First-principles data

With ωB97M-V//r²SCAN+rVV10, we obtain for the reaction N-H* + Hf(NMe2)4 → N-Hf(NMe2)3* + HNMe2 (Hf(NMe2)4 = tetrakis(dimethylamido)hafnium) at a full inhibitor layer of benzotriazole (bound by benzotriazole + NH2* → C6H4N3* + NH3; 3.4 per nm²) on a-Si3N4 slab terminated by NH2 (4.3 nm⁻²) and NH (4.3 nm⁻²) (1.16 nm² cell) (remark: not checked against measurements; from a constrained structure, not a true saddle; its edge-sharing tetrahedra may be unusually reactive; one patch of a glass that a learned potential made; the slab has a lower form) a transition-state energy (relative to the separated reactants) of 2.96 eV, an activation barrier (from the adsorbed state) of 3.82 eV and a shift of the transition-state energy by the inhibitor (inhibited less uninhibited surface, each at its best site) of 3.95 eV.
Calculations on the reaction O-[C3H9Si]* + HfCpCl3 → O-Hf(C5H5)Cl2* + [C3H9Si]Cl (HfCpCl3 = trichloro(cyclopentadienyl)hafnium) at a full inhibitor layer of (dimethylamino)trimethylsilane (bound by SiMe3(NMe2) + H* → SiC3H9* + C2H7N; 2.8 per nm²) on amorphous SiO2 surface bearing 4.1 OH groups per nm² (1.45 nm² cell) with rev-vdW-DF2//r²SCAN+rVV10 (remark: not checked against measurements; one patch of a glass that a learned potential made; the slab has a lower form) yield a transition-state energy (relative to the separated reactants) of 1.52 eV, an activation barrier (from the adsorbed state) of 2.01 eV, a reaction energy (from the separated reactants to the adsorbed products) of 0.37 eV and a reaction energy (from the separated reactants to the separated products) of 0.31 eV.
Calculations on the reaction O-H* + HfCl4 → O-HfCl3* + HCl at a full inhibitor layer of hexanethiol (bound by HexSH + OH* → C6H13S* + H2O; 4.2 per nm²), less one molecule per cell, on amorphous HfO2 surface bearing 6.7 OH groups per nm² (1.19 nm² cell) with rev-vdW-DF2//r²SCAN+rVV10 (remark: not checked against measurements; a higher saddle may lie on the way; an unconfirmed saddle; one patch of a glass that a learned potential made) yield a transition-state energy (relative to the separated reactants) of -0.89 eV, an activation barrier (from the adsorbed state) of 0.59 eV and a shift of the transition-state energy by the inhibitor (inhibited less uninhibited surface, each at its best site) of 0.42 eV.
With ωB97M-V//r²SCAN+rVV10, we obtain for the reaction [C5H5N]* + Mo(CO)6 → [C5H5N]Mo(CO)5* + CO at a full inhibitor layer of pyridine (bound by pyridine → pyridine*; 0.9 per nm²) on amorphous Al2O3 surface bearing 7.2 OH groups per nm² (1.11 nm² cell) (remark: not checked against measurements; from a constrained structure, not a true saddle; one patch of a glass that a learned potential made; the slab has a lower form) a transition-state energy (relative to the separated reactants) of 1.36 eV and an activation barrier (from the adsorbed state) of 2.30 eV.